| Formula | Symmetry | System | Theory | Remark | E_vac − EF [eV] |
|---|---|---|---|---|---|
| Hf1 Si1 Ti1 (10-10) | P-62m, No. 189 | 18.0 Å film | HISS | - | 3.8 |
| La3 P2 Pt3 | - | (001) slab, about 8 Å thick (on the ordered crystal's own axes) | HSE06 hybrid DFT | - | 3.7 |
| N1 Ti2 (10-11) | P-31m, No. 162 | 12.9 Å film | BEEF-vdW | - | 3.2 |
| Hf3 In3 Zr1 (0001) | P63/m, No. 176 | 5.0 Å film | HSE06 hybrid DFT | - | 3.9 |
| Ba1 Pt4 Si4 (100) | I4/m, No. 87 | 16.9 Å film | HSEsol | - | 4.2 |
| MgSc3In2 | - | (110) film, about 8 Å thick, with Ga for the outermost In | DFT (PBEsol) | - | 3.8 |
| Co3 Fe2 (0001) | R-3m, No. 166 | 10.1 Å film | DFT (PBEsol) | not the ground state | 5.2 |
| Au1 Cu2 Zn1 (110) | Pmm2, No. 25 | 10.8 Å film | TASK | - | 4.5 |
| Zr8Au | I4/mmm | (101) surface, 11.6 Å film | DFT (PBEsol) | - | 3.6 |
| MgZrPdCu | F-43m | (110) surface, 9.1 Å film | r2SCAN meta-GGA | - | 3.7 |
| Pt1 Rh3 (110) | P4/mmm, No. 123 | 7.6 Å film | TASK | - | 4.9 |
| Mo4 W5 (110) | I4/mmm, No. 139 | 13.3 Å film | HSE06 hybrid DFT | - | 4.7 |
| Fe2 Mn1 Ni3 (010) | Amm2, No. 38 | 3.4 Å film | HISS | doubtful | 3.9 |
| Ag1 Ga1 Pd2 (110) | P4/mmm, No. 123 | 6.2 Å film | HSE06 hybrid DFT | - | 4.5 |
| Hf2TlC | P63/mmc | (10-10) surface, 14.3 Å film | HSE06 hybrid DFT | - | 3.6 |
| α-WB | I41/amd | (100) surface, 7.8 Å film | DFT (PBEsol) | - | 4.8 |
| Ir1 O6 Sc2 (001) | P42/mnm, No. 136 | 9.3 Å film | HSEsol+SOC | - | 4.4 |
| Ge1 Ti1 | - | (001) slab, about 9 Å thick, with Zr for the outermost Ti | DFT (PBEsol) | - | 3.6 |
| In3 Ni2 (11-20) | P-3m1, No. 164 | 8.7 Å film | HISS | - | 4.5 |
| Ti8AlSb2 | C2/m | (001) surface, 12.7 Å film | HISS | - | 3.9 |
| I1 Sc1 Te1 | - | P replacing Te (PTe) in a sheet, 1 in 12 | HSE06 hybrid DFT | doubtful: the k-mesh, or the interpolation on it, may be too coarse | 5.5 |
| In2 Mg7 (11-20) | P-31m, No. 162 | 11.0 Å film | MS0 | - | 3.6 |
| ZrSnSe4 | - | Sc substituting for Zr in a sheet, 1 in 4 | TASK | - | 6.6 |
| As2 Ni5 (110) | Ibam, No. 72 | 10.3 Å film | HSE06 hybrid DFT | - | 4.7 |